DFT results

reaction 4 Zn(C2H5)2(g) + MoI4(g) → Mo(s) + 4 Zn(C2H5)I(g) + 4 C2H4(g) + 2 H2(g); ωB97M-V with measured sublimation enthalpies (remark: this method missed its lab check); ΔH(298 K) of reaction: -2.08 eV
the reaction Ru(acac)2(CO)2(g) + 6 (CH3)2NNH2(g) → Ru(s) + 6 CH3NCH2(g) + 6 HCN(g) + 6 CO(g) + 13 H2(g), acac: acetylacetonate; CCSD(T) with measured sublimation enthalpies; ΔH(298 K) of reaction: 12.31 eV